First-principles data

Crystal, Case, Functional, Remark, Uncorrected vacancy formation energy referenced to O2 at 0 K [eV]
slab of Pca2_1 Hf0.5Zr0.5O2(111) in contact on both sides with the (111) surface of short-circuited rhodium electrodes, "6 cation planes thick, ordered alloy, fcc Rh strained to fit the film, abrupt single-domain model, polarization counted from cubic fluorite, polarized from bottom to top, with one O vacancy just under cation plane 3 from the bottom (by its place in the cubic fluorite), on a site that is threefold in the bulk, one per 45 Å², neutral cell", LDA on r²SCAN+rVV10 geometries, not checked against measurements; includes a local reversal of the film's polarization; the defect may be spread over several sites; includes a change in the film far from the defect; includes a slide or shear of the stack; includes the electrode's rearranging, 4.75
"Ru/o-ZrO2/Ru stack in short circuit ((111)-oriented Pca2_1 film, (0001)-oriented metal)", "6 cation planes thick, hcp Ru strained to fit the film, abrupt single-domain model, polarization counted from cubic fluorite, polarized from bottom to top, with one O vacancy just under cation plane 2 from the bottom (by its place in the cubic fluorite), on a site that is threefold in the bulk, one per 46 Å², neutral cell", PBEsol on r²SCAN+rVV10 geometries, not checked against measurements; includes a local reversal of the film's polarization; the defect may be spread over several sites; includes a slide or shear of the stack, 4.59